We ran r²SCAN on MoCo3Si5 (molybdenum cobalt silicide) (#156) and found that its bulk elastic modulus is 202 GPa. We ran SG4 on intermetallic Rh4NiAuZn6 (#139) and found that its atomic volume is 13 Å³ per atom.